{"compound": "tetragonal YSrSe2F", "space_group": "P4/nmm", "method": "PET-MAD-S 1.6+D3(BJ) (machine-learned potential)", "elastic tensor component C44 [GPa]": 3.64, "ν (Hill average)": 0.376}
{"compound": "tetragonal Ni2TiMgSb2", "space_group": "I-42d", "method": "PET-OMat-S (machine-learned potential)", "elastic tensor component C44 [GPa]": 60.09, "ν (Hill average)": 0.262}
{"compound": "tetragonal Ni2CoFe2Mn", "space_group": "P4/mmm", "method": "MEAM (force field)", "elastic tensor component C44 [GPa]": 77.00, "ν (Hill average)": 0.345, "polycrystalline longitudinal sound velocity [km/s]": 5.693, "shear sound speed (polycrystalline) [km/s]": 2.772, "Debye temperature from elastic constants [K]": 410.5}
{"compound": "trigonal Hg3Cd3SeTe5", "space_group": "P3m1", "method": "PET-OMat-S+D3(BJ) (machine-learned potential)", "elastic tensor component C44 [GPa]": 10.24, "ν (Hill average)": 0.367}
{"compound": "tetragonal Al2YLa", "space_group": "P4/mmm", "method": "PET-MAD-S 1.6 (machine-learned potential)", "elastic tensor component C44 [GPa]": 47.08, "ν (Hill average)": 0.293, "polycrystalline longitudinal sound velocity [km/s]": 4.334, "shear sound speed (polycrystalline) [km/s]": 2.345, "Debye temperature from elastic constants [K]": 264.5}
{"compound": "rhombohedral In2TeS", "space_group": "R3m", "method": "rVV10", "elastic tensor component C44 [GPa]": 7.31, "ν (Hill average)": 0.308}
{"compound": "tetragonal V2Ti", "space_group": "I4/mmm", "method": "MEAM (force field)", "remark": "doubtful: it relaxed to a cell whose proportions differ from the given one's by over 8%", "elastic tensor component C44 [GPa]": 105.5, "ν (Hill average)": 0.256, "polycrystalline longitudinal sound velocity [km/s]": 7.169, "shear sound speed (polycrystalline) [km/s]": 4.106, "Debye temperature from elastic constants [K]": 548.2}
{"compound": "rhombohedral GaCuNiLa", "space_group": "R3m", "method": "PET-OMat-S (machine-learned potential)", "elastic tensor component C44 [GPa]": 18.09, "ν (Hill average)": 0.347, "polycrystalline longitudinal sound velocity [km/s]": 3.918, "shear sound speed (polycrystalline) [km/s]": 1.898, "Debye temperature from elastic constants [K]": 237.5}
{"compound": "Cs3RbSc4S8", "space_group": "R3m", "method": "MACE-MPA-0 (machine-learned potential)", "elastic tensor component C44 [GPa]": 21.35, "ω_max(Γ) of the simulation cell [cm^-1]": 318.5, "mixing energy relative to CsScS2 and RbScS2 in the R3m structure [meV per atom]": 3.333, "ν (Hill average)": 0.266, "polycrystalline longitudinal sound velocity [km/s]": 4.681, "shear sound speed (polycrystalline) [km/s]": 2.643}
{"compound": "tetragonal SnCdRb2Te4", "space_group": "I-42m", "method": "PET-OMAD-S (machine-learned potential)", "elastic tensor component C44 [GPa]": 8.25, "ν (Hill average)": 0.238, "polycrystalline longitudinal sound velocity [km/s]": 2.308, "shear sound speed (polycrystalline) [km/s]": 1.354, "Debye temperature from elastic constants [K]": 136.4}
{"compound": "trigonal SnPb2S2Se", "space_group": "P-3m1", "method": "DFT (PBEsol)", "elastic tensor component C44 [GPa]": 50.46, "ν (Hill average)": 0.264, "polycrystalline longitudinal sound velocity [km/s]": 3.727, "shear sound speed (polycrystalline) [km/s]": 2.110, "Debye temperature from elastic constants [K]": 236.2}
{"compound": "RuCo4Al5", "space_group": "P4/mmm", "method": "PET-OMat-S (machine-learned potential)", "elastic tensor component C44 [GPa]": 131.2, "ν (Hill average)": 0.254, "polycrystalline longitudinal sound velocity [km/s]": 6.987, "shear sound speed (polycrystalline) [km/s]": 4.016, "Debye temperature from elastic constants [K]": 579.5}
{"compound": "tetragonal SnBe2SiSb4", "space_group": "I-4", "method": "DFT (PBEsol)", "elastic tensor component C44 [GPa]": 42.16, "ω_max(Γ) of the simulation cell [cm^-1]": 520.0, "ν (Hill average)": 0.245, "polycrystalline longitudinal sound velocity [km/s]": 4.436, "shear sound speed (polycrystalline) [km/s]": 2.576, "Debye temperature from elastic constants [K]": 287.5}
{"compound": "trigonal CuAg3Co2", "space_group": "P3m1", "method": "EAM (force field)", "elastic tensor component C44 [GPa]": 34.79, "ν (Hill average)": 0.357, "polycrystalline longitudinal sound velocity [km/s]": 4.378, "shear sound speed (polycrystalline) [km/s]": 2.065, "Debye temperature from elastic constants [K]": 284.0}
{"compound": "hexagonal Au2CuMg3Ba3", "space_group": "P-62m", "method": "PET-OMAD-S (machine-learned potential)", "elastic tensor component C44 [GPa]": 20.19, "ω_max(Γ) of the simulation cell [cm^-1]": 196.7, "mixing energy relative to BaMgAu and BaMgCu in the P-62m structure [meV per atom]": 7.001, "ν (Hill average)": 0.383}
{"compound": "Y3IrAg2", "space_group": "P-3m1", "method": "PET-OMat-S (machine-learned potential)", "elastic tensor component C44 [GPa]": 31.61, "ν (Hill average)": 0.329, "polycrystalline longitudinal sound velocity [km/s]": 3.905, "shear sound speed (polycrystalline) [km/s]": 1.974, "Debye temperature from elastic constants [K]": 233.2}
{"compound": "hexagonal Cu3Co7", "space_group": "P-6m2", "method": "EAM (force field)", "elastic tensor component C44 [GPa]": 55.18, "ν (Hill average)": 0.324}
{"compound": "tetragonal In2AgAsSe2", "space_group": "I-4m2", "method": "GAM", "elastic tensor component C44 [GPa]": 18.89, "ν (Hill average)": 0.308, "polycrystalline longitudinal sound velocity [km/s]": 3.361, "shear sound speed (polycrystalline) [km/s]": 1.770, "Debye temperature from elastic constants [K]": 187.6}
{"compound": "hexagonal BiTi4N2S", "space_group": "P-6m2", "method": "PET-OMAD-S (machine-learned potential)", "elastic tensor component C44 [GPa]": 46.69, "ν (Hill average)": 0.319, "polycrystalline longitudinal sound velocity [km/s]": 5.604, "shear sound speed (polycrystalline) [km/s]": 2.888, "Debye temperature from elastic constants [K]": 405.5}
{"compound": "Sc4FeZn3", "space_group": "P4/mmm", "method": "MACE-MPA-0 (machine-learned potential)", "elastic tensor component C44 [GPa]": 52.46, "ν (Hill average)": 0.258, "polycrystalline longitudinal sound velocity [km/s]": 5.024, "shear sound speed (polycrystalline) [km/s]": 2.871, "Debye temperature from elastic constants [K]": 364.0}
{"compound": "hexagonal ZnCaGe", "space_group": "P-6m2", "method": "MACE-MPA-0 (machine-learned potential)", "elastic tensor component C44 [GPa]": 30.22, "ν (Hill average)": 0.231, "polycrystalline longitudinal sound velocity [km/s]": 4.429, "shear sound speed (polycrystalline) [km/s]": 2.621, "Debye temperature from elastic constants [K]": 307.6}
{"compound": "rhombohedral La2SrP", "space_group": "R3m", "method": "MACE-MPA-0 (machine-learned potential)", "elastic tensor component C44 [GPa]": 6.18, "ν (Hill average)": 0.331, "polycrystalline longitudinal sound velocity [km/s]": 3.150, "shear sound speed (polycrystalline) [km/s]": 1.582, "Debye temperature from elastic constants [K]": 156.1}
{"compound": "hexagonal NiZrGe", "space_group": "P63mc", "method": "PET-OMat-S (machine-learned potential)", "elastic tensor component C44 [GPa]": 97.14, "ν (Hill average)": 0.255, "polycrystalline longitudinal sound velocity [km/s]": 5.694, "shear sound speed (polycrystalline) [km/s]": 3.264, "Debye temperature from elastic constants [K]": 427.7}
{"compound": "tetragonal Al5CuCo2Ru2", "space_group": "P4/mmm", "method": "DFT (PBEsol)", "elastic tensor component C44 [GPa]": 122.0, "ν (Hill average)": 0.256, "polycrystalline longitudinal sound velocity [km/s]": 6.881, "shear sound speed (polycrystalline) [km/s]": 3.939, "Debye temperature from elastic constants [K]": 562.6}